Computed values

Calculations on a F–F defect pair (F_O–F_i) in monoclinic ZrO2 (charge +1, spin 1/2, on the O site with 3 Zr at a mean 2.09 Å, about C1 symmetry, nucleus: Zr with 7 O at 2.06 to 2.32 Å and 1 F at 2.18 Å, 2.24 Å from the atom with the most spin) with PBEsol on HSE06 geometries yield a quadrupole coupling eQVzz/h of ⁹¹Zr of -23.2 MHz and a net spin on the atom (in its Voronoi cell) of -0.004 electrons.

With DD-PBE0 on HSE06 geometries, we obtain for Al on Hf's site next to W on Hf's site in HfZrO4 (space group Pc) (polar orthorhombic phase, Hf and Zr in alternate (001) planes, charge -2, spin 3/2, about C1 symmetry, nucleus: Zr with 7 O at 2.05 to 2.29 Å, 3.42 Å from the atom with the most spin) (remark: not checked against measurements) a quadrupole coupling eQVzz/h of ⁹¹Zr of -17.1 MHz.